* Cu: the Cu(111) surface with 3 O and 3 H added, structure 2092c6: PBEsol energy from the start -0.25 eV